{"compound": "silver nickel selenide (AgNi5Se8)", "space_group": "I-4m2", "system": "neutral Ag-on-Ni antisite (6-fold site), 28-atom cell, from the pure elements", "method": "DFT (PBEsol)", "formation energy [eV]": 1.53}
{"compound": "Ag-Zn-Ga compound AgZn5Ga4", "space_group": "R-3m", "system": "neutral Ag monovacancy, 40-atom cell", "method": "DFT (PBEsol)", "density of states within about 0.4 eV of the Fermi level [states/eV per atom]": 0.285}
{"compound": "BiSbTe3", "space_group": "R3m", "system": "isolated sheet, 1 layer", "method": "HSE03", "remark": "doubtful", "electron affinity [eV]": 4.37}
{"compound": "Ru-Ni-Al compound RuNi4Al5", "space_group": "P4/m", "method": "DFT (PBEsol)", "lattice constant a [Å]": 6.415, "lattice constant c [Å]": 2.930, "density [g/cm³]": 6.482, "mean distance to the nearest neighbour [Å]": 2.488, "shortest distance between two atoms [Å]": 2.476}